DFT results

Calculations on a Si dangling bond (backed by three C) near the interface of SiO2 on 4H-SiC(1-100) (0.2 Å into the 4H-SiC from interface 1, total charge 0, reaction: Si• + H2O → Si-OH + H) with r2SCAN+rVV10 + transition-state theory with a kT/h prefactor (remark: one path at one site in one model; the products have a lower arrangement; not checked against measurements) yield a log10(k_rev/s⁻¹) with zero-point energy correction at 125 °C of 5.2 and a log10(k_rev/s⁻¹) with zero-point energy correction at 400 °C of 8.6.